cubic Sc2O3 [Ia-3], N on O's site, charge -1, atom: Sc with 1 N at 2.07 Å and 5 O at 2.10 to 2.20 Å, 2.1 Å from the defect; PBEsol ΔSCF on r2SCAN geometries (remark: such values missed their lab check, which had only other elements); Sc 2p binding energy shift with respect to the corresponding site in the pristine bulk -0.94 eV; Sc 2p XPS chemical shift vs. the mean of all scandium sites in the defect-free crystal -0.96 eV